With r2SCAN, we obtain for an O vacancy whose neighbors include 2 N in place of 2 O, near the interface of a-Al2O3 on a-InGaZnO4 (0.7 Å into the amorphous InGaZnO4 from interface 2) (remark: one site in one model; a lower structure may be missing; includes a wider rearrangement of the stack; an unsure charge correction; not checked against measurements) a passivation reaction energy (negative if exothermic) exchanging atoms with N2 molecules and O2 molecules (Fermi level at mid-gap of amorphous InGaZnO4) of 6.53 eV.